We ran HSE06 hybrid DFT on YRh3 (P63/mmc) (r2SCAN structure) and found that its (ρ₀λ)_a, constant mean free path is 11.7 ×10⁻¹⁶ Ω m², its resistivity–mean free path product for transport along c, constant-λ approximation is 14.7 ×10⁻¹⁶ Ω m² and its product of bulk resistivity and electron mean free path ρ0λ (constant λ, conductivity averaged over directions) is 12.6 ×10⁻¹⁶ Ω m².
We ran DD-r2SCAN on a fluorine–phosphorus defect pair (F_C–P_Si) in 4H-carborundum (most stable geometry for each charge state) (remark: not checked against measurements) and found that its lowest principal elastic dipole moment at charge 0 (positive sign: defect expands the lattice) is -12.3 eV, its intermediate eigenvalue of the elastic dipole tensor in charge state 0 (positive for lattice expansion) is 11.7 eV and its largest principal value of the elastic dipole tensor in charge state 0 (positive for lattice expansion) is 24.8 eV.
When AlMe3 adsorbed on bare rutile TiO2(110) (coverage 0.87 per nm², intact) is calculated with RPBE-D3//r2SCAN+rVV10 (remark: not checked against measurements; partly dissociated, with a bond stretched by over 18%; depends on the slab's thickness; at best metastable, as a reacted form is lower in r2SCAN+rVV10), the E_ads (vs. ½ Al2Me6) is -0.86 eV.
We ran HSE06 hybrid DFT on interstitial O in amorphous In-Ga-Zn oxide (In:Ga:Zn = 1:1:4) (at a site where it rests at charge 0 as a peroxide ion, with O bonded to Zn at 2.03 Å, Zn at 2.10 Å, Zn at 2.11 Å, and O bonded to Zn at 1.96 Å, In at 2.26 Å) (remark: a learned potential made the glass; not checked against measurements, and a related check on crystals missed; one site in one model) and found that its transition level ε(0/2-) measured from the VBM is 1.66 eV.
We ran r2SCAN+rVV10 on rescaled rev-vdW-DF2 geometries on Mo in place of one Rh atom 2.2 Å below the Rh(111) surface (remark: the same calculation in rev-vdW-DF2 missed its lab check on pure metals; the slab may have a lower magnetic state) and found that its E_sub (Mo replacing Rh, solid Mo and Rh as references) is -1.51 eV and its segregation energy relative to the equivalent site 4.3 Å below the surface (negative if this site is favored) is -0.48 eV.
We ran RPBE-D3//r2SCAN+rVV10 on SiPh(OMe)3 adsorbed on Si0.5Ge0.5(100)-(2×1), with one H on each dimer atom (coverage 0.41 × 10¹⁴ cm⁻², molecular state) (remark: not checked against measurements; one random arrangement of the alloy) and found that its electronic adsorption energy ΔE_ads, exothermic negative is -0.50 eV.
When a substrate-free layer, 1.82 nm thick, parallel to the (110) plane of nickel monoaluminide (Pm-3m) (9 atomic layers thick, top surface covered by an ordered oxygen overlayer at 8.6 atoms nm⁻², T = 300 K, current ∥ [001], from atomic-sphere projections) is calculated with r2SCAN meta-GGA, the layer-resolved ballistic conductance fraction (layer 6 from the top, mixed Al–Ni plane) is 11.1 %, the layer-resolved ballistic conductance fraction (layer 7 from the top, mixed Al–Ni plane) is 12.1 %, the layer-resolved ballistic conductance fraction (layer 8 from the top, mixed Al–Ni plane) is 11.8 % and the layer-resolved ballistic conductance fraction (layer 9 from the top, mixed Al–Ni plane) is 13.8 %.
We ran rev-vdW-DF2//r2SCAN+rVV10 on CF3COOH adsorbed on methylated amorphous SiO2 (a model of SiOCH), with 2.8 Si-CH3 and 1.4 OH per nm² (1.45 nm² cell) (remark: not checked against measurements; one patch of a glass that a learned potential made; the slab may have a lower form) and found that its molecular E_ads, negative for exothermic adsorption is -0.76 eV.
When Sc-doped monoclinic ZrO2 (P21/c) with Sc on 6.25% of cation sites and charge-compensating vacancies on 1.56% of O sites (lattice-matched to the polar phase's (001) plane under -3% biaxial strain, own minimum-energy orientation, cation disorder from a single Zr30Sc2O63 SQS) is calculated with HSE06 on r2SCAN+rVV10 geometries (remark: not checked against measurements), the shift of the highest occupied level from its position in the polar Pca2_1 film, using anion alignment is -0.19 eV and the conduction band minimum relative to that of the polar Pca21 film (aligned at the anions) is 0.01 eV.
When the reaction CCHCCHC* → CCHC* + CHC* on Ru(0001) is calculated with rev-vdW-DF2, the C–C distance at the transition state (breaking bond) is 2.12 Å, the TS imaginary mode frequency with a frozen slab (absolute value) is 346 cm-1, the Q_ads^TS (Bader, net) is -1.42 e and the ZPE(TS) − ZPE(reactant state) is -0.09 eV.
We ran ωB97M-V//ωB97X-D3(BJ) on the gas-phase dissociative electron attachment e⁻ + HfF(NMe2)2 → HfF(NMe2) + NMe2⁻ (remark: not checked against measurements) and found that its thermochemical onset at 0 K is 3.25 eV.
When the step along [011] on the (100) surface of Al (Fm-3m) (unreconstructed, one layer high, from the vicinal (3 -1 1) surface with terraces 4.3 Å wide) is calculated with RPBE on rescaled PBEsol geometries (remark: rough, as it depends on the slab's thickness; such dipoles came out smaller than the few measured ones), the electric dipole moment of one repeat length of step (positive for work function change ΔΦ < 0) is 0.036 D.